Computed values

| formula | space group | functional | volume-normalised absorption cross-section of a small spherical particle in water over 400–700 nm [μm²/μm³] | volume-normalised absorption cross-section of a small spherical particle in water over 700–1350 nm [μm²/μm³] |
|---|---|---|---|---|
| GeP₂Zr₆ | P6̄2m | r2SCAN | 18 | 3.1 |
| SrMgSn | P4/nmm | r2SCAN | 10 | 1.1 |
| Nb₅Pd₄Si₄ | I4/m | r2SCAN | 14 | 4.9 |
| NiPdSb | P4/nmm | r2SCAN | 21 | 5.5 |
| Ag₅Ca₆Pt | Cmmm | r2SCAN | 43 | 7.0 |
| Al₂NbV | I4/mmm | r2SCAN | 16 | 4.5 |
| AuBaPdSb₂ | P2₁/m | r²SCAN+rVV10 | 20 | 9.1 |
| HfNbOSc₂ | P4/mmm | r2SCAN | 16 | 5.8 |